Simulation summary

* Al2GaB3N6 [#157]: LDA (remark: doubtful: it includes the strain energy of another functional's geometry) energy of mixing from AlBN2 and GaBN2 in the P3m1 structure -1.598 meV/atom